In2AlGa5 (space group Fmmm) / GGA-PBE / mean distance from Ga to its 11 nearest neighbours 3.040 Å